Calculated properties

According to r2SCAN on HSE06 geometries, a fluorine–zinc defect pair (F_i–Zn_Si) in diamond cubic silicon (space group Fd-3m) (charge 0, spin 1/2, about Cs symmetry, nucleus: Si with 3 Si at 2.32 to 2.34 Å and 1 Zn at 2.51 Å, with the most spin) has an atomic spin population (Voronoi partitioning) of 0.280 electrons.